Calculated properties

crystal, symmetry, case, method, remark, result
lanthanum aluminate, No. 164, -, AM05, -, orientationally averaged effective hole mass (harmonic average) 1.429 m0
InAl5P6, No. 157, -, r²SCAN, -, orientationally averaged effective hole mass (harmonic average) 0.420 m0; modulus of rigidity (Hill average) 47.07 GPa; E_VRH 119.5 GPa; elastic modulus C11 155.2 GPa; elastic modulus C12 59.20 GPa
In3Al2GaSe4Te2, -, "sheet, +3% uniaxial strain along a shortest lattice vector", PBE+D4, doubtful, orientationally averaged effective hole mass (harmonic average) 3.710 m0
SnTi2Pb3O9, No. 6, "ε_[010] = +0.8%, uniaxial", GGA-PBE, doubtful, orientationally averaged effective hole mass (harmonic average) 0.688 m0
ordered In1.5Al0.5O3, No. 146, "(11-20) biaxial strain, ε = +0.5%", GGA-PBEsol, doubtful, orientationally averaged effective hole mass (harmonic average) 2.408 m0
SnMgS2, No. 99, -, LDA, doubtful, orientationally averaged effective hole mass (harmonic average) 0.276 m0
tantalum pentoxide, No. 25, "ε_[001] = +1%, uniaxial", GGA-PBEsol, -, "orientationally averaged effective hole mass (harmonic average) 1.874 m0; strain energy 1.178 meV per atom; σ (uniaxial, tension positive) 3.168 GPa"
strontium aluminum tantalate, No. 123, -, GGA-PBEsol, doubtful, orientationally averaged effective hole mass (harmonic average) 1.219 m0
MoSeTe, Pm, -, GGA-PBEsol, -, orientationally averaged effective hole mass (harmonic average) 1.744 m0
ordered ZnS0.5Se0.5, No. 156, "(0001) biaxial strain, ε = +0.75%", r²SCAN, -, orientationally averaged effective hole mass (harmonic average) 0.381 m0; strain energy 0.968 meV per atom; direction-averaged in-plane stress σ_ip (positive for tension) 1.073 GPa
SrAl2TiO6, R32, -, r²SCAN, -, orientationally averaged effective hole mass (harmonic average) 1.353 m0
FeMgPbH6, No. 216, under 12 GPa pressure, revPBE, doubtful, orientationally averaged effective hole mass (harmonic average) 2.309 m0